freestanding (011)-oriented Hf0.5Zr0.5O2 thin film 12 cation layers thick, cut from the ferroelectric orthorhombic Pca2_1 phase, spontaneous polarization along c, Hf/Zr/Hf/Zr plane sequence, bare slab by r2SCAN+rVV10 (remark: not checked against measurements; it may have no barrier to the lower form; only metastable) -> avg. bond length (cation layer no. 1 from the +P surface) 2.039 Å, avg. bond length (cation layer no. 2 from the +P surface) 2.122 Å, avg. bond length (cation layer no. 3 from the +P surface) 2.130 Å, avg. bond length (cation layer no. 4 from the +P surface) 2.130 Å, avg. bond length (cation layer no. 5 from the +P surface) 2.127 Å, avg. bond length (cation layer no. 6 from the +P surface) 2.123 Å